Computed values

* C20H28N4NiO14 (P-1), (001)-oriented surface, H termination above H (out of CHO), HN (out of H2N), H (out of H2N), C, CO (out of CHO), H, H and C, from the bulk band edges: r2SCAN+rVV10 ionization potential 4.23 eV
* Hf0.75Ti0.25O2 (P21/c), random alloy: r2SCAN meta-GGA cell volume per atom 11.1 Å3/atom
* Li2LaTa2O7 (I4/mmm), (103)-oriented surface, a half-occupied layer of O termination above O and Li: r2SCAN meta-GGA work function 2.73 eV
* fergusonite LaNbO4 (C2/c), interstitial Nb: HSE06 hybrid DFT double donor level (2+/+) above Ev 3.45 eV, double donor level (2+/+) below Ec 1.92 eV, donor level (+/0) above Ev 4.26 eV, donor level (+/0) below Ec 1.11 eV, acceptor level (0/−) above Ev 4.49 eV, acceptor level (0/−) below Ec 0.88 eV
* HfP2O6Cl2 (P-3m1): HSE06 hybrid DFT (remark: The exfoliation energy lies outside the usual range, so it may be wrong) calculated monolayer bandgap Eg 6.82 eV
* GdInO3 (P63cm), neutral Gd vacancy, site 2a at 0 0 0, Gd-rich: r2SCAN meta-GGA unrelaxed defect formation energy 15.70 eV, variation of the total magnetic moment 6 Bohr magnetons
* zinc blende GaP, Va(Ga)-mediated Ge(Ga) diffusion, charge state -2: HSE06 hybrid DFT (remark: this method missed its lab check) Em (3D) 2.44 eV
* Ba2ZnAs2 (Ibam), (110)-oriented surface, Ba termination above As, from the bulk band edges: r2SCAN+rVV10 ionization potential 2.44 eV
* Li2GeO3 (Cmc21), O(i) defect, in the growth environment that most promotes this defect: r2SCAN with HSE06 band edges formation energy (charge +2, Fermi level at VBM) 1.55 eV, formation energy (charge +1, Fermi level at VBM) 1.91 eV, formation energy (charge 0, Fermi level at VBM) 3.10 eV, formation energy (charge -1, Fermi level at VBM) 6.34 eV, formation energy (charge -2, Fermi level at VBM) 9.91 eV
* Tl2MnF5·H2O (Cmcm), (010) surface, ending in O over 2 H, 2 F, 2 Tl and Mn2F6, from the bulk band edges: HSE06 hybrid DFT CBM depth below vacuum 4.22 eV
* Tb2Si2O7 (P-1), (001)-oriented surface, O termination above O, O and Si, from the bulk band edges: r2SCAN meta-GGA (remark: 4f levels left out) ionization potential 7.29 eV
* trirutile-type Li2TiF6, (001)-oriented surface, LiF2 termination above TiF2, from the bulk band edges: r2SCAN meta-GGA ionization potential 8.77 eV